Calculated properties

crystal & space group & system & theory & result \\
\hline
MgCd5S6 & #21 & - & PET-MAD-S 1.6 (machine-learned potential) & energy of formation -1.0 eV per atom \\
Zr2Fe8SiGe3 & Amm2 & no spin & HISS & calculated band gap 0.0 eV \\
CS2 & P42/mnm & - & HSE06+D3 & volume 31 Å³ per atom \\
Ca2Cu3AlGe4 & #115 & - & r2SCAN meta-GGA & calculated band gap 0.0 eV \\